At the r2SCAN level, the recoil ejection of O from the surface of initially bare Al(111), then modified (added O: 21.8 per nm²) (kick along the outward normal to the O atom, which has 3 O-Al bonds to the surface and is outermost, 0.83 nm² cell at 0 K) (remark: this method missed its lab check on differences between elements' cohesive energies) shows an E_removal (neutral O to infinite separation, unrelaxed) of 9.56 eV.

According to HSE06 on r2SCAN geometries, the recoil ejection of F from the surface of hydroxylated monoclinic HfO2(001), with 7.6 bridging OH per nm², then modified (added HF: 0.9 per nm²) (kick along the outward normal to the F atom, which has 1 F-Hf bond to the surface and lies 0.08 Å below the highest atom, 1.06 nm² cell at 0 K) (remark: not checked against measurements) has an E_removal (neutral F to infinite separation, unrelaxed) of 6.97 eV.

At the r2SCAN+rVV10 on r2SCAN geometries level, the recoil ejection of Br from the surface of HBr-modified a-InGaZnO₄ (6.0 HBr per nm² added to the bare surface) (T = 0 K, cell area A = 1.16 nm², outward recoil ⊥ surface, outermost Br bound to 1 surface Zn) (remark: not checked against measurements; a learned potential made the glass) shows an E_removal (neutral Br to infinite separation, unrelaxed) of 4.10 eV.

According to HSE06 on r2SCAN geometries, the recoil ejection of H from the surface of H-covered Si(110) (one H on each first-layer Si) after incorporating 3.2 HCl units per nm² of surface (primary knock-on atom H, 0.97 Å deeper than the outermost atom, 1 H–Si bond to the slab, directed along the normal toward vacuum, 1.25 nm² cell, 0 K) (remark: the same calculation in r2SCAN missed its lab check on differences between elements' cohesive energies) has an E_removal (neutral H to infinite separation, unrelaxed) of 3.71 eV.